formula	system	functional	remark	unrelaxed removal energy of neutral CuH (all atoms fixed) [eV]
clean Cu(111) surface after addition of 9.1 H/nm²	recoil ejection of CuH from the surface, CuH kicked as a unit along the outward surface normal, shared ligands included, bound by 9 Cu-Cu, 1 Cu-H and 2 H-Cu bonds, Cu 0.93 Å below the topmost atom, 0.66 nm² supercell, T = 0 K	PBEsol on r2SCAN geometries	the same calculation in r2SCAN missed its lab check on differences between elements' cohesive energies	5.22